Computed values

| Crystal | Case | Functional | Remark | Minimum pseudocubic lattice parameter [angstrom] | Intermediate axis length of the pseudocubic unit cell [angstrom] | Length of the longest pseudocubic cell edge [angstrom] |
|---|---|---|---|---|---|---|
| La-doped m-Hf0.5Zr0.5O2 (P21/c), 12.5 cat% La, with 3.12% compensating O vacancies | epitaxially strained to the (001) plane of the polar phase at 0% biaxial strain, in its own lowest-energy orientation, single Hf14Zr14La4O62 SQS | DFT (PBEsol) | not checked against measurements | 5.106 | 5.279 | 5.342 |